LaCo2B2 (space group I4/mmm, No. 139), +2% uniaxial strain parallel to [001] by CHGNet 0.3.0 (machine-learned potential) => energy difference ΔE with respect to the unstrained lattice 1.917 meV/atom, tension-positive uniaxial stress 2.403 GPa
ordered Mg0.5Zn0.5O (space group P4/mmm, No. 123), +2.4% biaxial (110) strain at constant perpendicular cell length by PET-MAD-S 1.6 (machine-learned potential) => energy difference ΔE with respect to the unstrained lattice 12.18 meV/atom, average in-plane stress (tensile positive) 7.952 GPa
CaF2-type PtAl2, ε_biax = +0.8% in the (110) plane by EAM (force field) => energy difference ΔE with respect to the unstrained lattice -0.655 meV/atom, average in-plane stress (tensile positive) -0.809 GPa
ZnTe, +3% biaxial (001) strain at constant perpendicular cell length by DFT (PBEsol) (remark: doubtful) => energy difference ΔE with respect to the unstrained lattice 13.52 meV/atom
GaBAsSb (space group R3m, No. 160), +2.4% biaxial (0001) strain at constant perpendicular cell length by DFT (PBEsol) => energy difference ΔE with respect to the unstrained lattice 13.43 meV/atom, average in-plane stress (tensile positive) 4.449 GPa
B2NP (space group P-4m2, No. 115), uniaxial strain ∥ [001]: +4.5%, transverse dimensions constant by DFT (r2SCAN) => energy difference ΔE with respect to the unstrained lattice 27.16 meV/atom, tension-positive uniaxial stress 22.18 GPa
wurtzite LiI, [11-20], [0001] shear strain component = +3% by DFT (r2SCAN) => energy difference ΔE with respect to the unstrained lattice 0.696 meV/atom, shear stress τ 0.202 GPa
GaSb, ε_biax = +2% in the (001) plane by PBE+SOC => energy difference ΔE with respect to the unstrained lattice 5.161 meV/atom, average in-plane stress (tensile positive) 1.407 GPa
InBN2 (space group P-4m2), -3% biaxial strain in the (001) plane, other dimensions held by PBE+D3 => energy difference ΔE with respect to the unstrained lattice 28.62 meV/atom, average in-plane stress (tensile positive) -15.81 GPa
cubic ReO3, -0.75% uniaxial strain parallel to [110] by PET-OMAD-S (machine-learned potential) => energy difference ΔE with respect to the unstrained lattice 0.563 meV/atom, tension-positive uniaxial stress -1.796 GPa
CuAu-ordered Ga0.5Al0.5N, +1% biaxial (001) strain at constant perpendicular cell length by r2SCAN+rVV10 => energy difference ΔE with respect to the unstrained lattice 2.946 meV/atom, average in-plane stress (tensile positive) 4.416 GPa
ordered GeS0.5Te0.5 (space group R3m, No. 160), ε_biax = +0.75% in the (0001) plane by rev-vdW-DF2 => energy difference ΔE with respect to the unstrained lattice 0.824 meV/atom, average in-plane stress (tensile positive) 0.726 GPa